DFT results

LiVMoO6 (Cm) by r²SCAN+U (remark: the crystal is unstable) → oxidation potential vs. Li metal 3.90 V, onset voltage of reduction relative to lithium 3.78 V